We ran r²SCAN on a (001)-oriented SOD-magnesium oxide surface (9.4 Å thick film) and found that its ionization potential is 4.5 eV. Measurements on MgO (Fm-3m) find an ionisation energy of 6.7 eV (MIES). When a sheet of WSSe [R3m] (2 layers) is calculated with GGA-PBE (remark: doubtful), the ionization potential is 4.3 eV. When a (010)-oriented orthorhombic Ga$_{2}$AlP$_{3}$ surface [Imm2] (5.8 Å thick film) is calculated with PBE+D3(BJ), the ionization potential is 5.6 eV. When the (10-10) surface of wurtzite GaAs [P63mc] (6.9 Å film) is calculated with r²SCAN, the ionization potential is 5.2 eV. When GaAs (F-43m) is measured, the ionisation energy is 5.56 eV. We ran HSE06@PBE on a 2D form of trigonal ordered GaTe$_{0.5}$Se$_{0.5}$ [P-3m1] (3 ML) (remark: doubtful) and found that its ionization potential is 5.5 eV. We ran LDA on a (110)-oriented tetragonal ordered Sc$_{0.5}$Al$_{0.5}$N surface [P4/mmm] (19.3 Å thick film) and found that its ionization potential is 3.9 eV. When a (100)-oriented tetragonal strontium magnesium tungstate surface [I4/m] (11.0 Å thick film) is calculated with LDA, the ionization potential is 5.8 eV. When a (001)-oriented slab of Al$_{2}$Si$_{2}$O$_{7}$ (about 9 Å thick, orientation given in the ordered crystal's axes, with gallium in place of the outermost aluminum) is calculated with HSE, the ionization potential is 7.9 eV. When a 2D form of trigonal MoSeTe [P-3m1] (2 ML) is calculated with r²SCAN, the ionization potential is 5.7 eV. We ran SCAN on a (11-20)-oriented rhombohedral BAlNP surface [R3m] (9.5 Å thick film) and found that its ionization potential is 5.2 eV. When a 2D form of Sn$_{2}$GeSe$_{6}$ is calculated with r2SCAN+D3(BJ), the ionization potential is 6.1 eV. We ran GGA-PBEsol on a (10-10)-oriented wurtzite cadmium telluride surface [P6$_{3}$mc] (12.1 Å thick film) and found that its ionization potential is 5.4 eV. Experiment gives CdTe (F-43m) an ionisation energy of 5.7 eV. When a (11-20)-oriented trigonal ordered In$_{0.5}$Ga$_{0.5}$N surface [P3m1] (6.7 Å thick film) is calculated with GGA-PBEsol, the ionization potential is 5.5 eV. We ran optB88-vdW on a sheet of W2SSe3 [C2/m] (1 layer) (remark: doubtful) and found that its ionization potential is 5.6 eV. When a (101)-oriented slab of germanium dioxide (thickness: approx. 7 Å) is calculated with HSE, the ionization potential is 8.6 eV. We ran HSEsol on the (0001) surface of beta-Si3N4 [P63/m] (7.3 Å film) and found that its ionization potential is 6.7 eV.